{"formula": "LuCuO3", "sg": "Cmc2_1", "xc": "r2SCAN+U", "magnetization M [Bohr magnetons per atom]": 0.00}
{"formula": "ScBe4Al", "sg": "F-43m", "xc": "r2SCAN", "magnetization M [Bohr magnetons per atom]": 0.00}
{"formula": "CrRu4Ga3", "sg": "I4/mmm", "xc": "r2SCAN", "magnetization M [Bohr magnetons per atom]": 0.17}
{"formula": "Ag2CdGePo4", "sg": "I-4", "xc": "r2SCAN+rVV10", "magnetization M [Bohr magnetons per atom]": 0.00}
{"formula": "Bi3NiO6", "sg": "P-1", "xc": "r2SCAN+U+rVV10", "magnetization M [Bohr magnetons per atom]": 0.00}
{"formula": "IrO(OH)", "sg": "Pnma", "xc": "r2SCAN+rVV10", "magnetization M [Bohr magnetons per atom]": 0.00}
{"formula": "SrRu2Te5", "sg": "P2_1/c", "xc": "r2SCAN+rVV10", "magnetization M [Bohr magnetons per atom]": 0.00}
{"formula": "Mg4Ti3VN8", "sg": "R-3m", "xc": "PBEsol", "remark": "the magnetic order is undecided", "magnetization M [Bohr magnetons per atom]": 0.00}